Calculated properties

PBEsol predicts that FeCaPbN2 [C2/m] has a DOS within ~0.2 eV of EF of 0.436 states/eV per atom, an electron spin polarization in an energy window around EF of 33.02 % and a maximum spin magnetic moment on a single atom of 1.309 μB. PBEsol gives Cu3Au2Ca2 [C2/m] (+1.2% axial strain in the [001] direction) a DOS within ~0.2 eV of EF of 0.317 states/eV per atom, an energy difference ΔE with respect to the unstrained lattice of 0.503 meV per atom and a σ (uniaxial, tension positive) of 0.777 GPa. vdW-DF2 gives AuInAs2 [C2/m] a DOS within ~0.2 eV of EF of 0.245 states/eV per atom and an average Fermi velocity of 8.504 10⁵ m/s. rVV10 gives Zn2CuPdEu4 [P-6m2] (remark: doubtful) a DOS within ~0.2 eV of EF of 1.416 states/eV per atom.